With DFT-r2SCAN, we obtain for RbPt2S3 (R-3m) a Rb RMS displacement per axis at 0 K of 0.060 Å, a Pt RMS displacement per axis at 0 K of 0.032 Å and a S RMS displacement per axis at 0 K of 0.048 Å.